Simulation summary

monoclinic ordered Hf0.5Zr0.5N [Pm, #6], C-on-N substitution (site 2 of 6), 16.7% C substitution
functional: LAK
density of states within about 0.4 eV of the Fermi level: 0.278 states/eV per atom

trigonal Cd5HgS2Se4 [P3m1, #156], neutral S vacancy (next to 1 Cd and 3 Hg), 36 atoms/cell
functional: DFT (PBE)
theoretical widest gap near the Fermi level: 0.873 eV
theoretical gap between filled and empty levels: 0.873 eV

tetragonal TaMoN(100) [P4/nmm, #129], t_film = 4.6 Å
functional: PET-MAD-S 1.6 (machine-learned potential)
surface energy: 3.41 J/m2

monoclinic Pt5Cu3Al2 [C2/m, #12], Au-on-Pt substitution (next to 6 Cu and 6 Pt), site fraction 1/15
functional: DFT (PBEsol)
density of states within about 0.4 eV of the Fermi level: 0.484 states/eV per atom

orthorhombic ScIn2N3(100) [Cmc21, #36], t_film = 10.7 Å
functional: r2SCAN meta-GGA
mean distance to the nearest neighbour: 2.095 Å
distance between the film's outermost nuclei: 8.759 Å
shortest distance between two atoms: 2.060 Å

monoclinic ordered W0.6Mo0.4Si2 [C2/m, #12], neutral Si vacancy (next to 1 Mo, 5 Si and 4 W), 30-atom cell, chemical potentials of the pure elements
functional: SCAN
remark: doubtful: it includes the strain energy of another functional's geometry
formation energy: 3.05 eV

MgCdZn2O4 [Amm2]
functional: DFT (PBE)
formation energy: -1.57 eV/atom

rhombohedral GaSc2InO6 [R3, #146]
functional: DFT (PBEsol)
static dielectric constant: 17.4

orthorhombic ordered Zr0.5Ti0.5Si [Pmc21, #26], neutral Ti vacancy, 32-atom cell, chemical potentials of the pure elements
functional: MACE-MPA-0 (machine-learned potential)
formation energy: 3.17 eV

trigonal TiSnS3Se [P3m1, #156], neutral Ti on the Sn site, 24-atom supercell at +1.6% (0001) epitaxial strain
functional: HSE06 hybrid DFT
theoretical gap between filled and empty levels: 0.168 eV

Al2Ga2AsPSb2 [Pm]
functional: DFT (PBE)
volume: 26.1 Å³/atom

cubic ordered Na0.5Li0.5Pt2 [F-43m, #216]
functional: r2SCAN meta-GGA
remark: doubtful
density of states within about 0.4 eV of the Fermi level: 0.371 states/eV per atom

Li3Ag [Fm-3m]
functional: r2SCAN meta-GGA
density of states within about 0.2 eV of the Fermi level: 0.341 states/eV per atom
mean Fermi velocity: 8.234 10⁵ m/s

tetragonal Co2Pd [I4/mmm, #139]
functional: DFT (PBEsol)
density of states within about 0.4 eV of the Fermi level: 1.025 states/eV per atom
spin polarisation near the Fermi level: -66.29 %
largest spin moment on one atom: 1.846 μB

monoclinic BiSbSTe2(010) [Pm, #6], t_film = 14.7 Å
functional: PBE0@PBE
ionization potential: 5.45 eV

orthorhombic Cd4ZnS3Se2(100) [Imm2, #44], t_film = 6.2 Å
functional: HSE06+D3(BJ)
theoretical smallest direct gap: 2.749 eV